First-principles data

Within HSE06, Ta5HfN6 [P-3m1] is found to have a density of states within about 0.4 eV of the Fermi level of 0.232 states/eV per atom.
Within r2SCAN, In4Au8Zr5Hf3 [Amm2] is found to have a density of states within about 0.4 eV of the Fermi level of 0.536 states/eV per atom, a shear modulus (Hill average) of 60.56 GPa, a Young's modulus (Hill average) of 158.7 GPa, an energy of mixing from Hf2Au2In and Zr2Au2In in the P42/mnm structure of 1.031 meV/atom, a Poisson's ratio (Hill average) of 0.311 and a longitudinal speed of sound in a polycrystal of 4.207 km/s.
W2Ir2PO9 [Cm] (far pair) was studied in optB88-vdW, where its density of states within about 0.4 eV of the Fermi level equals 0.350 states/eV per atom.
Within HSE06, a lithium-for-gold substitution in L10 CuAu (1 in 16) is found to have a density of states within about 0.4 eV of the Fermi level of 0.235 states/eV per atom.
Within r2SCAN, Ag3Br5 [C2/m] is found to have a density of states within about 0.4 eV of the Fermi level of 0.416 states/eV per atom.
Within SOGGA, a manganese-for-magnesium substitution (14-fold site) in CuAu5Mg4 [P4/mmm] (25% Mn) is found to have a density of states within about 0.4 eV of the Fermi level of 0.334 states/eV per atom, a spin polarisation near the Fermi level of -12.23 %, a net spin moment of the cell of 4.162 μB and a largest spin moment on one atom of 3.903 μB.
MnNiZn3Cd3 [Amm2] was studied in r2SCAN, where its density of states within about 0.4 eV of the Fermi level equals 0.354 states/eV per atom, its spin polarisation near the Fermi level equals -15.02 % and its largest spin moment on one atom equals 3.774 μB.
Within r2SCAN, Pt6Pd2W [Immm] is found to have a density of states within about 0.4 eV of the Fermi level of 0.834 states/eV per atom and an energy of mixing from WPt8 and WPd8 in the I4/mmm structure of -12.62 meV/atom.
Substitutional beryllium in bcc Cr (1 in 32) was studied in r2SCAN, where its density of states within about 0.4 eV of the Fermi level equals 0.631 states/eV per atom.
Within r2SCAN+SOC, a neutral gallium vacancy defect (9-fold site) in Ga2AgLa2 [C2/m] (30-atom cell) is found to have a density of states within about 0.4 eV of the Fermi level of 0.761 states/eV per atom.
A neutral nitrogen interstitial defect in Ga2Ag2Ca [P4/nmm] (30-atom cell) was studied in r2SCAN+SOC, where its density of states within about 0.4 eV of the Fermi level equals 0.373 states/eV per atom.
Within PBEsol, a niobium-for-cobalt substitution in L12 Co3V (8.33% Nb) is found to have a density of states within about 0.4 eV of the Fermi level of 1.055 states/eV per atom.
A neutral C vacancy (site 1 of 3) in Hf4TaC5 [R-3m] (30-atom cell) was studied in r2SCAN, where its density of states within about 0.4 eV of the Fermi level equals 0.211 states/eV per atom.
Within r2SCAN, CrW3Ta2N6 [C2/m] is found to have a density of states within about 0.4 eV of the Fermi level of 0.386 states/eV per atom.
Within vdW-DF-cx, a gold-for-nickel substitution in NiPt2Hf [P4/mmm] (25% Au) is found to have a density of states within about 0.4 eV of the Fermi level of 0.507 states/eV per atom.
Within PBEsol, RuNiBaGe2 [I-4m2] is found to have a density of states within about 0.4 eV of the Fermi level of 0.400 states/eV per atom.